First-principles data

## quartz (silicon dioxide) (P3₂21, no. 154), F interstitial (Fᵢ), charge 0, spin 1/2, about C1 symmetry, nucleus: F with 1 Si at 1.62 Å, part of the defect, 3.64 Å from the atom with the most spin
HSE06 results
remark: in a test radical the isotropic part was over 25% off the all-electron value
smallest-magnitude principal value of the ¹⁹F hyperfine tensor: -6.77 MHz
intermediate-magnitude principal value of the ¹⁹F hyperfine tensor: -9.78 MHz
largest-magnitude ¹⁹F HFC tensor principal component: 14.5 MHz
core-polarisation correction to a_iso(¹⁹F): -5.06 MHz

## a shorted capacitor of wurtzite Al0.67Sc0.33N (0001) between Pt(111) electrodes, 6 cation planes thick, ordered alloy with zigzag chains of the rarer cation, fcc Pt strained to fit the film, abrupt single-domain model
LDA on r2SCAN+rVV10 geometries results
remark: the same calculation in HSE06 missed its lab check; the film is so thin that its interfaces distort its middle
electron Schottky barrier height with polarization pointing away from the interface: 1.63 eV
conduction-band offset from the electrode Fermi level (P toward the interface): 1.81 eV
E_F − E_V at the interface that the polarisation points away from: 1.19 eV
hole barrier Φ_h at the interface with positive bound polarization charge: 1.01 eV

## elementary step C₂H₄_ad → 2 CH₂_ad on Al-terminated Al₃Ti(110)
RPBE//rev-vdW-DF2 results
remark: not checked against measurements
reaction energy with each species adsorbed separately: -0.10 eV

## monoclinic hafnium dioxide (P2₁/c, no. 14), F–H complex (Fᵢ–Hᵢ), total spin moment of 1 μB in the -1 charge state and 0 μB in the -2 charge state, with a metastable structure in the -1 charge state
HSE06 results
remark: one charge is never the lowest (negative U); the pair isn't bound at some charges; such values missed their lab check
relaxation energy in charge state -1, from the equilibrium geometry of charge state -2: 1.62 eV
HR factor, q = -1, starting at the q = -2 geometry: 46
effective phonon energy at charge -1, -1/-2 configuration coordinate: 31 meV
relaxation energy in charge state -2, from the equilibrium geometry of charge state -1: 2.12 eV
HR factor, q = -2, starting at the q = -1 geometry: 51
effective phonon energy at charge -2, -1/-2 configuration coordinate: 39 meV

## product complex (PC) for the silylation Hf(CH₃O)₄(g) + SiH₄(g) → Hf(CH₃O)₃(SiH₃)(g) + CH₃OH(g), singlet spin state
PBE0-D3(BJ)//ωB97X-D3(BJ) results
remark: not checked against measurements
enthalpy relative to the separated reactants at 298 K: 92.7 kJ mol⁻¹

## tungsten silicide (I4/mmm, no. 139), freestanding [100]-oriented nanowire, 0.57 nm in diameter,, 6 atoms per unit cell, composition W₂Si₄, T = 300 K, transport along the wire axis
PBEsol on rescaled r2SCAN geometries results
remark: not checked against measurements; partly reconstructed from the ideal cut; very sensitive to the Fermi level
G_ball (ΔE_F = -0.2 eV): 3.05 G₀
G_ball (ΔE_F = -0.1 eV): 2.87 G₀
G_ball (ΔE_F = +0.1 eV): 1.33 G₀
G_ball (ΔE_F = +0.2 eV): 3.75 G₀

## bare NiSi(010), in the setting Pnma, whose b is the shortest axis, surface Ni atom (bonded to 4 Si, and to C of the adsorbate; 0.2 Å above the adsorbate-free surface's top heavy atom) beside reacted Cr(CO)6 (split into C5CrO5 (on Ni and Si) and CO (on Ni)), coverage 0.89 per nm²
PBEsol ΔSCF on r2SCAN+rVV10 geometries results
remark: its lab check passed, but had no case like this; the thin slab distorts; the surface is metastable, as it has a lower form; other products may be lower
Ni 2p3/2 BE shift from the substrate signal: 0.02 eV

## gaseous CoCl2, name: cobalt dichloride
binary-encounter-Bethe (BEB) theory on Hartree-Fock orbitals with an ωB97M-V threshold results
remark: not checked against measurements; Hartree-Fock's electronic state may differ from DFT's
total electron-impact ionization cross section at 12 eV: 0.117 Å²
total electron-impact ionization cross section at 15 eV: 1.22 Å²
total electron-impact ionization cross section at 20 eV: 3.41 Å²
total electron-impact ionization cross section at 30 eV: 6.22 Å²
total electron-impact ionization cross section at 50 eV: 8.54 Å²
total electron-impact ionization cross section at 70 eV: 9.02 Å²

## adsorbed N atom on C-precovered Mo(321), C precoverage 9.0 × 10¹⁴ cm⁻², slab area 1.11 × 10⁻¹⁴ cm² per cell
optB88-vdW//rev-vdW-DF2 results
remark: the same calculation in rev-vdW-DF2 missed its lab check on clean surfaces; the surface itself rearranges; the search may have missed a lower arrangement of the layer; may include a further rebuilding of the surface
formation energy referenced to gas-phase NH₃ and H₂: -0.40 eV
E_ads − E_ads(clean surface), positive if weaker: 0.49 eV

## Rh (Fm-3m), free-standing 0.67 nm thick (110) film, 5 atomic layers, with 9.8 F atoms/nm² adsorbed in an ordered layer on the top face
r2SCAN results
remark: magnetic here, unlike the bulk, perhaps spuriously; functionals differ widely on its moments
density of states at the Fermi energy per conductor atom: 1.39 states/(eV atom)

## monoclinic ZrO₂(1̄11), hydroxylated (4.5 bridging OH per nm²), tricarbonyl(trimethylenemethane)ruthenium adsorbed on a full inhibitor layer of trimethoxy(propyl)silane (bound by Si(nPr)(OMe)3 + H* → SiC5H13O2* + CH4O; 2.3 per nm²), surface cell area 1.33 nm², p = 10 Pa
transition-state theory on HSE06-D3(BJ)//r2SCAN+rVV10 results
remark: not checked against measurements; with estimated vibrations
log10 θ_eq of the intact molecule at 250 °C, neglecting reactions: -8.9

## the aqueous cleavage of the Si-Si bond of Si(BH3⁻)(SiH3)(OH)-SiH3 (a cluster model of silicon with boron) by OH⁻, 3 further explicit waters, etchant at 1 mol/L, an alternative to the lowest path found, direct path with no adduct
ωB97M-V/C-PCM//B3LYP-D4 results
remark: this method missed its lab check; continuum solvation is poor at so high a charge
ΔG‡ at 25 °C (maximum rise in G from the reactants or any prior minimum): 75.9 kJ mol⁻¹

## an O vacancy with added F near the interface of amorphous Al2O3 on bixbyite In2O3(001), 7.3 Å into the bixbyite In2O3 from interface 1
HISS results
remark: one site in one model; not checked against measurements
reaction energy ΔE for passivation with a reservoir of F₂ molecules and the Fermi level in the middle of the bixbyite In₂O₃ band gap (exothermic if ΔE < 0): -3.88 eV
passivation reaction energy (negative if exothermic) from HF, releasing 1/2 H2 (Fermi level at mid-gap of bixbyite In2O3): -0.84 eV

## amorphous InGaZnO₄ generated with a cooling rate of 3 K/ps, Ga atom (bonded to 5 O at 1.83 to 2.23 Å), undefected host, quenched structure no. 7
HSE06 on r2SCAN geometries results
remark: such values missed their lab check; a learned potential made the glass
C_Q (e²qQ/h) of ⁷¹Ga: -23.9 MHz

## the reaction SiH2Cl2* → SiHCl2* + H* on Si-terminated TiSi(210) (axes b < c < a)
optB88-vdW//rev-vdW-DF2 results
remark: not checked against measurements
reaction energy with each species adsorbed separately: -0.20 eV

## half-Heusler MgNiBi (F4̄3m, no. 216)
RPBE results
a-axis lattice constant: 6.3455 Å
expt.: a = 6.162 Å (MgAgAs type)